| compound | symmetry | case | method | remark | result |
|---|---|---|---|---|---|
| bare β-Ga2O3(010) | - | I atom (bonded to Ga of the surface) of reacted SiH2I2 (split into SiH2 (on O) and 2 × I (on Ga)), coverage 0.73 per nm² | r²SCAN on r²SCAN+rVV10 geometries | the surface is metastable, as it has a lower form; other products may be lower | initial-state Bader charge of I (no core hole) -0.43 e; atoms-in-molecules (AIM) charge on I with the core vacancy present and its charge counted 0.20 e; number of electrons gained by the adsorbate on core-hole formation from Bader analysis, which overestimates the charge transfer 0.36 |
| trinickel silicide | Pm-3m | I bound to the Ni vacancy, I coordinated by 11 Ni and 1 Si, one Si displaced from its lattice site onto the Ni sublattice | r2SCAN | - | QTAIM atomic charge q(I) -0.02 e; Bader atomic volume of iodine 16.6 Å³ |